Computed values

Crystal & Space group & Theory & V/N [A^3/atom] \\
\hline
V5Mo & P4/mmm, tetragonal & PET-MAD-S 1.6 (machine-learned potential) & 13.9 \\
Zr3Ti3Al2Si & P-62m & PET-OMAD-S (machine-learned potential) & 18.2 \\